Simulation summary

compound  space group  case  functional  result
tetragonal AlBa3BiCa3O2  P-4m2, No. 115  -  r2SCAN  mean atomic volume 28 Å3/atom
beta-Ge3N4  -  started as P63  PET-OMat-S (machine-learned potential)  ΔE relative to P31c 5.09 meV/atom